We ran PET-MAD-S 1.6 (machine-learned potential) on Nb₆CN₅ in P3̄1m, no. 162 and found that its elastic modulus C44 is 174.7 GPa, its polycrystalline Poisson's ratio ν (Hill average) is 0.212, its isotropic aggregate V_P is 7.829 km s⁻¹, its transverse elastic wave velocity in the polycrystal is 4.733 km s⁻¹ and its Debye temperature Θ_D from the average sound velocity is 704.5 K.
We ran PBEsol+DMFT on delafossite palladium cobaltate in R3̄m, no. 166 and found that its maximum long-time d-shell magnetic moment in the paramagnetic phase is 0.047 μ_B, its max. d-shell μ_inst is 1.030 μ_B and its quasiparticle mass renormalisation is 1.220.
When InGaBP3 in Imm2 (on the lattice of InGaBAs3) is calculated with HSE06, the calculated minimum vertical band gap is 1.184 eV.
When Zn₃Mg₃S₅Se in P3m1, no. 156 is calculated with PET-OMAD-S (machine-learned potential), the K_0 is 62 GPa.